First-principles data

When Sn₆Se₂Te₃S (#5) is calculated with PBEsol, the cell volume per atom is 28.2 Å3/atom.